cubic Xe [Fm-3m, cubic] (at 4 GPa) was studied in HSE06+D3, where its lattice constant a equals 5.561 Å, its density equals 5.071 g/cm³, its mean distance to the nearest neighbour equals 3.932 Å and its shortest distance from Xe to another atom equals 3.932 Å. Experimentally, Xe (fcc, Fm-3m) at ambient pressure has a density of 3560 kg/m³.

tetragonal TaAlN2O [P4mm, tetragonal] (at 10 GPa) was studied in HSE (remark: doubtful), where its hole mass (harmonic mean over directions) equals 0.614 m_e.

orthorhombic MnPtCo2 [Pmmm, orthorhombic] was studied in GGA-PBEsol, where its volume equals 11.7 Å³/atom.

cubic Cr3Ge [Fm-3m, cubic] was studied in MACE-MPA-0 (machine-learned potential), where its bulk modulus equals 151 GPa.

cubic PtTbAs [F-43m, cubic] was studied in PET-OMat-S (machine-learned potential), where its formation energy equals -1.13 eV/atom.

trigonal CoZnK2H6 [P-3m1, trigonal] was studied in LDA, where its net magnetic moment equals 0.00 μB/atom.

trigonal Cd2Cr4CAs [P-3m1, trigonal] was studied in r²SCAN (remark: not the ground state; doubtful; without LO-TO splitting), where its highest zone-center phonon frequency equals 701 cm-1.

orthorhombic PbSe [Cmcm, orthorhombic] was studied in r²SCAN+rVV10 (remark: doubtful), where its hole mass (harmonic mean over directions) equals 0.188 m_e. Experimentally, PbSe (halite, Fm-3m) has a hole mass of 0.34 m_e.